Computed values

When Ta2WNb2C5 (P3m1, no. 156) is calculated with PET-OMat-S (machine-learned potential), the G_H is 134.1 GPa, the polycrystalline Young's modulus (Hill) is 348.8 GPa, the elastic stiffness constant C11 is 489.1 GPa, the elastic stiffness constant C12 is 186.1 GPa, the elastic stiffness constant C13 is 157.2 GPa and the elastic stiffness constant C33 is 660.2 GPa. We ran vdW-DF3-opt2 on TaVPt2Al2 (P-4m2, no. 115) and found that its G_H is 69.65 GPa, its polycrystalline Young's modulus (Hill) is 183.9 GPa, its elastic stiffness constant C11 is 274.8 GPa, its elastic stiffness constant C12 is 100.9 GPa, its elastic stiffness constant C13 is 135.2 GPa and its elastic stiffness constant C33 is 242.1 GPa. We ran GFN1-xTB (tight binding) on Ti3TaCN3 (P4/mmm, no. 123) and found that its G_H is 147.1 GPa, its polycrystalline Young's modulus (Hill) is 371.5 GPa, its elastic stiffness constant C11 is 498.3 GPa, its elastic stiffness constant C12 is 149.4 GPa, its elastic stiffness constant C13 is 132.5 GPa and its elastic stiffness constant C33 is 524.8 GPa. We ran vdW-DF2 on Mg2SnSiO6 (R3, no. 146) and found that its G_H is 83.61 GPa, its polycrystalline Young's modulus (Hill) is 210.9 GPa, its highest Γ-point phonon frequency of the simulation cell is 654.7 cm^-1, its mixing enthalpy with respect to R-3 MgSiO3 and R-3 MgSnO3 is 38.54 meV atom⁻¹, its Poisson's ratio (Voigt–Reuss–Hill average) is 0.261 and its speed of sound (longitudinal, polycrystalline) is 7.538 km s⁻¹. We ran DFT-PBEsol on AgAlSiTe3Se (P1, no. 1) and found that its G_H is 19.06 GPa, its polycrystalline Young's modulus (Hill) is 48.20 GPa, its highest Γ-point phonon frequency of the simulation cell is 378.0 cm^-1, its mixing enthalpy with respect to I-4 AgAlSiTe4 and I-4 AgAlSiSe4 is 8.888 meV atom⁻¹, its Poisson's ratio (Voigt–Reuss–Hill average) is 0.264 and its speed of sound (longitudinal, polycrystalline) is 3.362 km s⁻¹. When Al4AsP3 (Amm2, no. 38) is calculated with GFN1-xTB (tight binding), the G_H is 35.75 GPa, the polycrystalline Young's modulus (Hill) is 91.62 GPa, the Poisson's ratio (Voigt–Reuss–Hill average) is 0.281, the Vickers hardness H_V from an empirical formula is 5.399 GPa, the speed of sound (longitudinal, polycrystalline) is 6.631 km s⁻¹ and the polycrystalline transverse sound velocity is 3.658 km s⁻¹. When MgNb2O6 (C2/m) is calculated with DFT-PBEsol, the G_H is 46.90 GPa, the polycrystalline Young's modulus (Hill) is 123.5 GPa, the total energy with respect to the Pbcn structure is 67.06 meV atom⁻¹, the Poisson's ratio (Voigt–Reuss–Hill average) is 0.316 and the speed of sound (longitudinal, polycrystalline) is 6.168 km s⁻¹. When TiSi4TaC6 (P3m1, no. 156) is calculated with PET-OMAD-S (machine-learned potential), the G_H is 96.87 GPa, the polycrystalline Young's modulus (Hill) is 249.6 GPa, the elastic stiffness constant C11 is 375.4 GPa, the elastic stiffness constant C12 is 108.2 GPa, the elastic stiffness constant C13 is 100.2 GPa and the elastic stiffness constant C33 is 400.4 GPa. When In2AlPSb2 (I-4m2, no. 119) is calculated with DFT (LDA), the G_H is 28.43 GPa, the polycrystalline Young's modulus (Hill) is 73.02 GPa, the elastic stiffness constant C11 is 100.0 GPa, the elastic stiffness constant C12 is 25.09 GPa and the elastic stiffness constant C13 is 43.61 GPa. When magnesium thioindate (I-42m, no. 121) is calculated with DFT-PBEsol, the G_H is 16.03 GPa, the polycrystalline Young's modulus (Hill) is 41.18 GPa, the elastic stiffness constant C11 is 46.79 GPa, the elastic stiffness constant C12 is 34.74 GPa and the elastic stiffness constant C13 is 22.48 GPa. We ran EAM (force field) on Pt4Pd (R-3m, no. 166) and found that its G_H is 63.44 GPa, its polycrystalline Young's modulus (Hill) is 176.7 GPa, its elastic stiffness constant C11 is 373.5 GPa, its elastic stiffness constant C12 is 234.9 GPa, its elastic stiffness constant C13 is 221.4 GPa and its elastic stiffness constant C33 is 370.0 GPa. We ran PET-OMAD-S (machine-learned potential) on Hf3N4 (C2/m) and found that its G_H is 126.5 GPa, its polycrystalline Young's modulus (Hill) is 314.1 GPa, its Poisson's ratio (Voigt–Reuss–Hill average) is 0.241, its speed of sound (longitudinal, polycrystalline) is 5.832 km s⁻¹, its polycrystalline transverse sound velocity is 3.407 km s⁻¹ and its θ_D from elastic constants is 480.0 K. When KAgZn3S4 (Cm, no. 8) is calculated with SevenNet-0 (machine-learned potential), the G_H is 13.57 GPa, the polycrystalline Young's modulus (Hill) is 36.49 GPa, the highest Γ-point phonon frequency of the simulation cell is 295.8 cm^-1, the Poisson's ratio (Voigt–Reuss–Hill average) is 0.344, the speed of sound (longitudinal, polycrystalline) is 3.832 km s⁻¹ and the polycrystalline transverse sound velocity is 1.867 km s⁻¹. When Hg2As3P (Pc, no. 7) is calculated with DFT-PBEsol, the G_H is 23.32 GPa, the polycrystalline Young's modulus (Hill) is 61.03 GPa, the highest Γ-point phonon frequency of the simulation cell is 347.4 cm^-1, the mixing enthalpy with respect to Pna21 HgP2 and Pna21 HgAs2 is 18.72 meV atom⁻¹, the Poisson's ratio (Voigt–Reuss–Hill average) is 0.308 and the speed of sound (longitudinal, polycrystalline) is 3.462 km s⁻¹. We ran PET-OMAD-S+D3(BJ) (machine-learned potential) on H2AlCl5 (P1) and found that its G_H is 5.44 GPa, its polycrystalline Young's modulus (Hill) is 12.93 GPa and its Poisson's ratio (Voigt–Reuss–Hill average) is 0.189. When CsMgAgSe2 (Cmme, no. 67) is calculated with DFT-PBEsol, the G_H is 9.76 GPa, the polycrystalline Young's modulus (Hill) is 25.27 GPa, the Poisson's ratio (Voigt–Reuss–Hill average) is 0.295, the speed of sound (longitudinal, polycrystalline) is 2.636 km s⁻¹ and the polycrystalline transverse sound velocity is 1.422 km s⁻¹.